Calculated properties

| Formula | Space group | Case | Method | Remark | Surface energy [J/m2] |
|---|---|---|---|---|---|
| monoclinic Se4V3(010) slab | C2/m, monoclinic | 6.7 Å thick film | DFT-r2SCAN | not the ground state; doubtful: this method may have relaxed the cell to another structure than the given one | 0.81 |